Simulation summary

We ran r2SCAN+rVV10 on the etch step (*O)3Si(OH) + HF(g) + H2O(g) → (*O)2SiF(OH) + *OH + H2O(g) (HF breaking the Si-O back bond, with H2O as the proton's relay) on amorphous SiO2 with 2.1 OSiMe3 and 2.1 OH per nm² (at the Si that starts bonded to O at 1.60, O at 1.61, O at 1.62 and O at 1.65 Å, whose 1.61 Å bond breaks, 1.45 nm² cell) (remark: this method missed its lab check on barriers; a better way to the gas may need less; a higher saddle may lie on the way; a lower path may exist; one patch of a glass that a learned potential made; one site of one small amorphous model) and found that its largest forward energy span between any two states of the reaction profile, including desorption is 1.91 eV.